Computed values

crystal, space group, theory, electronic DOS in a window of about ±0.4 eV centered on the Fermi energy [states/eV per atom]
TaW2, Fmmm, PBE, 0.477